First-principles data

r2SCAN meta-GGA gives the point defect Nb(Ge) in Ge (relaxed off-site Nb, interstitial–vacancy-like configuration, defect charge +1) (remark: rough, as its electronic state depends on the k-points) a Nb–Ge distance (6th nearest Ge among the neighbors of Nb and of its original site) of 2.66 angstrom, a radial force constant for the 6th shortest Nb–Ge contact (counting Ge atoms neighbouring Nb or its unrelaxed site) of 4.9 eV/Å², a Nb–Ge distance (7th nearest Ge among the neighbors of Nb and of its original site) of 3.04 angstrom, a radial force constant for the 7th shortest Nb–Ge contact (counting Ge atoms neighbouring Nb or its unrelaxed site) of 1.6 eV/Å², an interatomic distance between Nb and the 8th through 9th closest of the germanium atoms adjacent to it or to its unrelaxed position of 3.06 angstrom and a longitudinal spring constant between niobium and its 8th through 9th nearest germanium atoms among the neighbors of its relaxed and initial positions of 1.4 eV/Å².